Simulation summary

Compound	Space group	System	Functional	Remark	Result
Au segregant at the N-terminated Mo(110)/TiN(111) coincidence interface	-	one solute atom per 0.98 nm², matched at 14:13 surface cells, rotated by 0.8°, TiN strained by 0.2% and -2.7%	RPBE	the same calculation in r2SCAN missed its lab check; an idealized interface, with no sites tried inside the TiN; the fracture surfaces are metastable	free-surface minus interface segregation energy per solute atom (Rice-Wang, negative = embrittling), with the solute on the TiN fracture surface 0.61 eV
GaN (P63mc) with Ca on 6.25% of the Ga sites (2.7×10²¹ cm⁻³)	-	periodic array of neutral dopants, at the undoped r2SCAN lattice, no spin-orbit coupling	HSE06 on r²SCAN geometries	not checked against measurements	CBM energy of the doped crystal relative to the pristine CBM, after alignment at the host cores 0.111 eV; retained spectral weight at the conduction band minimum (CBM) 94 %; projection of the CBM state onto Ca 0.4 %; minority-spin CBM minus majority-spin CBM 0.029 eV
titanium monosilicide	#62	V solute, rich limits set by the pure elements or spontaneous vacancies, ignoring other compounds	optB86b-vdW on r²SCAN geometries	not checked against measurements	equilibrium E$_{a}$ for interstitial diffusion from the ground-state site, Ti-rich 3.94 eV; equilibrium E$_{a}$ for interstitial diffusion from the ground-state site, Si-rich 5.49 eV
monoclinic hafnium oxide	#14	Zr$_{Hf}$–Cu$_{i}$ center, charge 0, spin 1/2, about C1 symmetry, nucleus: O with 3 Hf at 2.12 to 2.22 Å and 1 Zr at 2.32 Å, 2.32 Å from the atom with the most spin	HSE06	this charge is never the stable one	oxygen-17 hyperfine interaction tensor eigenvalue closest to zero -3.81 MHz; ¹⁷O principal hyperfine coupling constant (middle by magnitude) -4.20 MHz; principal component of A(¹⁷O) with the largest absolute value -24.6 MHz; core-polarization contribution to the ¹⁷O isotropic hyperfine coupling constant 4.92 MHz
gas-phase reaction CHCCHCCO → CHCCHC + CO	-	-	a collision-limit estimate on ωB97M-V//PBE0-D3(BJ) with Lindemann falloff	not checked against measurements; a species has a lower, rearranged form; the products need a change of spin	log10 of an upper bound on the rate constant in s⁻¹ at 300 °C, in 100 Pa of N$_{2}$ -16.0
wurtzite aluminum nitride	#186	Hf$_{Al}$–Zr$_{Al}$ center, charge 0, spin 1, about Cs symmetry, nucleus: Al with 4 N at 1.86 to 1.90 Å, 3.2 Å from the atom with the most spin, mean of 2 alike	HSE06	the ground state is unsure	atomic spin population (Voronoi partitioning) 0.006 electrons; integrated s spin density inside the atomic PAW sphere 0.001 electrons; p-orbital spin population in the atom's PAW sphere 0.002 electrons
vanadium nitride	#187	Ag$_{V}$ defect	PBEsol on r²SCAN geometries	not checked against measurements	defect formation energy of dissolved Ag, chemical potentials fixed by bulk Ag and bulk V 6.82 eV
single Mg impurity atom in glassy SiOₓ with x = 1.75	-	charge 0, mean over cells' lowest sites	DD-PBE0 on r²SCAN geometries	not checked against measurements; the glass is a bond-switching model	E$_{sol}$ (ref. free Mg atom) -0.39 eV
amorphous Ga2O3	-	reaction Ga-O + H2S → Ga-SH + H-O of one molecule with one Ga-O bond, at one 1.85 Å bond picked as typical, with the attacked Ga bonded to 5 O, and the leaving O to 2 Ga at an angle of 126° to the bond	r²SCAN+rVV10	a learned potential made the glass; other bonds change too; rough, as the saddle's unstable mode wasn't resolved; the attacked bond doesn't fully break	ZPE correction to the TS energy (relative to the gas-phase molecule and the empty glass) 0.10 eV
rutile SnO2	P42/mnm	Al on Sn's site next to N on O's site, charge +4, C1 symmetry, local vibrational mode: the highest of 6 found about its light atoms	HSE06 at r²SCAN's lattice	its lab check passed, but had no case like this; the defect has a further local mode, which wasn't calculated	harmonic vibrational frequency 1376 cm⁻¹
cubic yttrium oxide	#206	Zr$_{Y}$–V$_{Y}$ center, charge -1, spin 1/2, on the Y site with 6 O at a mean 2.28 Å and the Y site with 6 O at a mean 2.28 Å, about C1 symmetry, nucleus: Y with 6 O at 2.20 to 2.37 Å, 2.28 Å from the atom with the most spin	HSE06	this charge is never the stable one	atomic spin population (Voronoi partitioning) -0.009 electrons; integrated s spin density inside the atomic PAW sphere -0.002 electrons; p-orbital spin population in the atom's PAW sphere -0.005 electrons; integrated d spin density inside the atomic PAW sphere -0.011 electrons; f-projected spin magnetization within the atom's PAW sphere 0.001 electrons
COOH(ad) on a Mo(110) slab preloaded with 2.3 acac ligands per nm²	-	1.75 nm² cell, acac: acetylacetonate	rev-vdW-DF2	this method missed its lab check on clean surfaces; the layer has a lower arrangement that the search missed	formation energy taking H$_{2}$O(g), CH$_{4}$(g) and H$_{2}$(g) as reference states 0.94 eV